## the gas-phase dissociative electron attachment e⁻ + SiCl(OMe) → SiCl⁻ + OCH3
B2GP-PLYP-D3(BJ)//ωB97X-D3(BJ) results
remark: not checked against measurements
thermochemical threshold energy at 0 K: 3.64 eV

## the gas-phase dissociative electron attachment e⁻ + SiMe3I → SiMe2I⁻ + CH3
PBE0-D3(BJ)//ωB97X-D3(BJ) results
remark: not checked against measurements
thermochemical threshold energy at 0 K: 2.07 eV

## gas-phase ion-pair formation e⁻ + LaCp → La⁺ + Cp⁻ + e⁻
r2SCAN-D4//ωB97X-D3(BJ) results
remark: not checked against measurements; a ground state's spin is unsure; an atom's spin-orbit lowering may be too small
thermochemical threshold energy at 0 K: 7.82 eV

## loss of Br⁻ from CCl2Br2 on gas-phase electron attachment to leave neutral CCl2Br
r2SCAN-D4//ωB97X-D3(BJ) results
remark: not checked against measurements
thermochemical threshold energy at 0 K: -1.24 eV